RPBE predicts that Te diffusion in bulk Rh (remark: the same calculation in r2SCAN missed its lab check) has a diffusion barrier of the Te_RhV_Rh pair of 1.75 eV.